Calculated properties

Q: What does rMS-RPBEl give for Sn2GeSiO8 [Cmmm]?
A: The calculated minimum direct band gap is 1.954 eV.

Task: estimate the vdW-DF-cx result for GePt₄Si₃ [Pm].
Answer: DOS within ~0.2 eV of E_F 0.240 states/eV per atom

Task: estimate the optB88-vdW result for In2Al5As4Sb3 [R3m] (remark: doubtful: it includes the strain energy of another functional's geometry).
Answer: E_form -0.3 eV/atom

Task: estimate the DFT (PBEsol) result for SrPt3Al2 [P6/mmm] (on the lattice of LaPt3Al2).
Answer: calculated E_g 0.0 eV

Task: estimate the DFT (PBEsol) result for As₂Mg₂Sr [P3̄m1] (uniaxial [0001] strain of +4.5%).
Answer: calculated minimum direct band gap 1.237 eV

Task: estimate the MACE-MPA-0 (machine-learned potential) result for AlMoPtW [F4̄3m] (lattice parameters set to WMoNiAl values).
Answer: softest optical mode frequency at q = 0 (negative if unstable) 155.1 cm^-1

Q: What does r2SCAN meta-GGA give for MgZnS2 [Pna21]?
A: The static dielectric constant κ is 7.

Q: What does DFT (PBEsol) give for CoNb₂Ni₃ [R3̄m] (under 5 GPa)?
A: The lattice constant a is 4.681 Å, the cell parameter along the c axis is 11.58 Å, the crystallographic density D_x is 9.537 g cm⁻³, the avg. NN distance r_NN is 2.478 Å, the shortest bond length from Co to its first coordination sphere is 2.357 Å and the maximum distance from Co to its first-shell neighbors is 2.357 Å.

Q: What does optB88-vdW give for HgLi₂Se₂SiTe₂ [Fmm2] (under +2.4% shear between [010] and [100])?
A: The calculated E_g is 0.5 eV.

Q: What does SOGGA11 give for SrZnSn3 [I4mm]?
A: The DOS within ~0.2 eV of E_F is 0.378 states/eV per atom.

Q: What does DFT-LDA give for MgNY₃ [Pm3̄m]?
A: The E_form is -0.9 eV/atom.

Task: estimate the DFT-LDA result for GaPtZr₄ [I422].
Answer: DOS within ~0.2 eV of E_F 0.962 states/eV per atom

Task: estimate the PET-OMat-S+D3(BJ) (machine-learned potential) result for AuClS₂ [C222₁].
Answer: E_form -0.3 eV/atom

Q: What does r²SCAN+D3(BJ) give for Li₃Se₂TaTe₂ [Cmm2] (uniaxial [010] strain of +1.5%)?
A: The energy difference ΔE with respect to the unstrained lattice is 0.292 meV/atom and the uniaxial stress (+ tensile, − compressive) is 0.197 GPa.

Q: What does PET-OMat-S+D3(BJ) (machine-learned potential) give for AlGaIn₂Sb₄ [P4̄m2]?
A: The elastic stiffness constant C44 is 29.01 GPa, the Poisson's ratio from the Hill-averaged bulk and shear moduli is 0.296, the estimated Vickers hardness (empirical correlation) is 3.205 GPa, the aggregate compressional wave velocity V_P is 3.721 km/s, the polycrystalline transverse sound velocity is 2.002 km/s and the θ_D^el is 209.9 K.

Task: estimate the r2SCAN meta-GGA result for AuNa₃O [Pm3̄m] (+3% (001) biaxial strain).
Answer: energy difference ΔE with respect to the unstrained lattice 7.975 meV/atom and mean in-plane stress (negative in compression) 2.158 GPa